With r2SCAN meta-GGA, we obtain for an O atom (neighbours In at 2.19 Å (which has 6 O), In at 2.20 Å (5 O), In at 2.25 Å (6 O)) in amorphous In-Ga-Zn oxide (In:Ga:Zn = 10:1:1) (defect-free, quenched sample 4) (remark: not checked against measurements; a learned potential made the glass) an O 1s BE shift (initial state only) vs. mean O BE of the defect-free film of 0.00 eV.
Calculations on an O atom (bonded to 1 In and 2 Ga; 3.15 Å from the defect) at an O vacancy (charge +2; the missing O was bonded to 2 Ga and 1 Zn; nearest metals Ga at 1.9 Å, Zn at 1.9 Å, Ga at 2.0 Å, Zn at 3.2 Å and Zn at 3.3 Å) in melt-quenched amorphous InGaZnO4 (quench rate 3 K/ps) with r2SCAN meta-GGA (remark: not checked against measurements; a learned potential made the glass; without the cell's charged background, about 0.2 eV higher per unit of positive charge; with the core hole its sign may differ) yield an O 1s BE shift (initial state only) vs. mean O BE of the defect-free film of 0.09 eV and an initial-state contribution to the O 1s binding energy shift, referenced to the same atom with no defect present of -0.41 eV.
Calculations on an O atom (bonded to 3 Ga; 2.87 Å from the defect) at an O vacancy (charge 0; the missing O was bonded to 4 Ga; nearest metals Ga at 1.3 Å, Ga at 1.6 Å, Ga at 2.3 Å, Ga at 2.3 Å and Ga at 3.4 Å) in amorphous In-Ga oxide (In:Ga = 1:5) with r2SCAN meta-GGA (remark: not checked against measurements; a learned potential made the glass; with the core hole its sign may differ) yield an O 1s BE shift (initial state only) vs. mean O BE of the defect-free film of -0.05 eV and an initial-state contribution to the O 1s binding energy shift, referenced to the same atom with no defect present of -0.16 eV.
Calculations on an O atom (neighbours Ga at 1.82 Å (which has 4 O), Ga at 1.87 Å (3 O), Zn at 2.04 Å (5 O); 3.13 Å from the defect) at an O vacancy (charge 0; the missing O was bonded to 1 Ga and 2 Zn; nearest metals Ga at 1.6 Å, Zn at 1.7 Å, Zn at 1.8 Å, In at 3.0 Å and Ga at 3.4 Å) in amorphous In-Ga-Zn oxide (In:Ga:Zn = 5:1:3) with r2SCAN meta-GGA (remark: not checked against measurements; a learned potential made the glass; with the core hole its sign may differ) yield an O 1s BE shift (initial state only) vs. mean O BE of the defect-free film of -0.12 eV and an initial-state contribution to the O 1s binding energy shift, referenced to the same atom with no defect present of -0.19 eV.
Calculations on an O atom (bonded to 1 In and 3 Zn; 3.93 Å from the defect) at an O vacancy holding one H (charge -1; as H on metal; the missing O was bonded to 2 In and 1 Zn; nearest metals In at 1.6 Å, In at 2.1 Å, In at 2.2 Å, Zn at 2.6 Å and Zn at 3.1 Å) in a-In–Ga–Zn–O with cation ratio In:Ga:Zn = 3:1:1 with r2SCAN meta-GGA (remark: not checked against measurements; a learned potential made the glass; it may ionize in a larger cell; metals trap two of the electrons, and in HSE06 such forms are almost never as stable as charge +1; without the cell's charged background, about 0.2 eV higher per unit of positive charge; with the core hole its sign may differ) yield an O 1s BE shift (initial state only) vs. mean O BE of the defect-free film of -0.19 eV and an initial-state contribution to the O 1s binding energy shift, referenced to the same atom with no defect present of -0.04 eV.
With r2SCAN meta-GGA, we obtain for an O atom (bonded to 1 In and 3 Zn; 3.28 Å from the defect) at interstitial H (charge -1; as a hydroxyl; nearest metals Zn at 2.4 Å, Ga at 2.5 Å, Ga at 2.6 Å, In at 2.8 Å and Ga at 2.8 Å) in a-In–Ga–Zn–O with cation ratio In:Ga:Zn = 2:1:2 (remark: not checked against measurements; a learned potential made the glass; the structure isn't a minimum in HSE06; it may ionize in a larger cell; metals trap two of the electrons, and in HSE06 such forms are almost never as stable as charge +1; includes a lasting rearrangement of the glass; without the cell's charged background, about 0.2 eV higher per unit of positive charge; with the core hole its sign may differ) an O 1s BE shift (initial state only) vs. mean O BE of the defect-free film of 0.11 eV and an initial-state contribution to the O 1s binding energy shift, referenced to the same atom with no defect present of 0.25 eV.
With r2SCAN meta-GGA, we obtain for an O atom (bonded to 1 Ga and 2 Zn; 3.38 Å from the defect) at interstitial H (charge +1; as a hydroxyl; nearest metals Zn at 2.4 Å, In at 2.4 Å, In at 2.7 Å, In at 2.8 Å and In at 3.0 Å) in a-In–Ga–Zn–O with cation ratio In:Ga:Zn = 4:2:3 (remark: not checked against measurements; a learned potential made the glass; without the cell's charged background, about 0.2 eV higher per unit of positive charge; with the core hole its sign may differ) an O 1s BE shift (initial state only) vs. mean O BE of the defect-free film of -0.13 eV and an initial-state contribution to the O 1s binding energy shift, referenced to the same atom with no defect present of 0.03 eV.
With r2SCAN meta-GGA, we obtain for an O atom (bonded to 3 Ga; 3.16 Å from the defect) at interstitial H (charge -1; as H on metal; nearest metals Ga at 1.5 Å, Ga at 2.7 Å, Ga at 2.9 Å, Ga at 3.1 Å and Ga at 3.4 Å) in Ga2O3 in the amorphous phase (remark: not checked against measurements; a learned potential made the glass; usually not the lowest form at this charge; without the cell's charged background, about 0.2 eV higher per unit of positive charge; with the core hole its sign may differ) an O 1s BE shift (initial state only) vs. mean O BE of the defect-free film of 0.22 eV and an initial-state contribution to the O 1s binding energy shift, referenced to the same atom with no defect present of 0.00 eV.
With r2SCAN meta-GGA, we obtain for an O atom (bonded to 1 In, 1 Ga and 1 Zn; to 1 In, 1 Ga and 2 Zn without the defect; 2.56 Å from the defect) at an O vacancy (charge 0; the missing O was bonded to 2 In, 1 Ga and 1 Zn; nearest metals In at 1.8 Å, In at 1.9 Å, Ga at 2.2 Å, Zn at 2.5 Å and Ga at 3.6 Å) in a-In–Ga–Zn–O with cation ratio In:Ga:Zn = 1:3:2 (remark: not checked against measurements; a learned potential made the glass; with the core hole its sign may differ) an O 1s BE shift (initial state only) vs. mean O BE of the defect-free film of -0.29 eV and an initial-state contribution to the O 1s binding energy shift, referenced to the same atom with no defect present of 0.24 eV.
With r2SCAN meta-GGA, we obtain for an O atom (bonded to 3 In and 1 Zn; 3.07 Å from the defect) at an O vacancy (charge +2; the missing O was bonded to 3 In and 1 Zn; nearest metals In at 2.1 Å, In at 2.4 Å, Zn at 2.5 Å, In at 2.8 Å and Zn at 3.1 Å) in a-In–Ga–Zn–O with cation ratio In:Ga:Zn = 2:1:1 (remark: not checked against measurements; a learned potential made the glass; includes a lasting rearrangement of the glass; without the cell's charged background, about 0.2 eV higher per unit of positive charge; with the core hole its sign may differ) an O 1s BE shift (initial state only) vs. mean O BE of the defect-free film of 0.28 eV and an initial-state contribution to the O 1s binding energy shift, referenced to the same atom with no defect present of 0.13 eV.
With r2SCAN meta-GGA, we obtain for an O atom (neighbours Ga at 1.93 Å (which has 4 O), Ga at 1.97 Å (5 O), Zn at 2.04 Å (5 O), Zn at 2.04 Å (4 O); 2.94 Å from the defect) at an O vacancy holding one H (charge +1; as H on metal; the missing O was bonded to 2 Ga and 2 Zn; nearest metals Zn at 1.8 Å, Zn at 2.0 Å, Ga at 2.5 Å, Zn at 3.0 Å and Ga at 3.0 Å) in amorphous Ga-Zn oxide (Ga:Zn = 1:1) (remark: not checked against measurements; a learned potential made the glass; without the cell's charged background, about 0.2 eV higher per unit of positive charge; with the core hole its sign may differ) an O 1s BE shift (initial state only) vs. mean O BE of the defect-free film of 0.40 eV and an initial-state contribution to the O 1s binding energy shift, referenced to the same atom with no defect present of 0.26 eV.
With r2SCAN meta-GGA, we obtain for an O atom (neighbours Ga at 1.85 Å (which has 5 O), Zn at 1.97 Å (4 O), Zn at 2.02 Å (4 O), In at 2.25 Å (4 O); 2.87 Å from the defect) at an O vacancy (charge 0; the missing O was bonded to 2 In and 1 Ga; nearest metals In at 1.5 Å, In at 1.6 Å, Ga at 2.9 Å, Ga at 3.1 Å and In at 3.4 Å) in a-In–Ga–Zn–O with cation ratio In:Ga:Zn = 3:1:2 (remark: not checked against measurements; a learned potential made the glass; it may ionize in a larger cell; includes a lasting rearrangement of the glass; with the core hole its sign may differ) an O 1s BE shift (initial state only) vs. mean O BE of the defect-free film of -0.11 eV and an initial-state contribution to the O 1s binding energy shift, referenced to the same atom with no defect present of -0.62 eV.